film of zinc-blende ZnTe(110) on orthorhombic SrCaSi(100); r2SCAN+rVV10; ideal work of separation: 1.23 J/m^2; closest atomic contact across the interface: 2.29 Å; interface dipole barrier: 2.41 eV
F-43m BN(100) on Fd-3m CoAl2O4(100); r2SCAN+rVV10; ideal work of separation: 4.27 J/m^2; closest atomic contact across the interface: 1.43 Å; interface dipole barrier: 2.40 eV
film of α-Ga(111) on triclinic In4Sn3O12(001), lattice match 2; r2SCAN+rVV10 (remark: this method failed a lab check: work of separation); ideal work of separation: 1.68 J/m^2
film of cubic KZnF3(100) on cubic Ba2MgWO6(100); r2SCAN+rVV10; ideal work of separation: 2.17 J/m^2; closest atomic contact across the interface: 1.90 Å; interface dipole barrier: 1.96 eV